DFT results

formula & case & functional & remark & spin density integrated over the atom's Voronoi cell [electrons] \\
\hline
ferroelectric orthorhombic hafnium oxide & Zr$_{\mathrm{Hf}}$–Y$_{\mathrm{Hf}}$ pair, charge +1, spin 1, about C1 symmetry, nucleus: Hf with 7 O at 2.05 to 2.21 Å, 4.2 Å from the atom with the most spin & r²SCAN on HSE06 geometries & the electron may be partly the host's own & -0.017 \\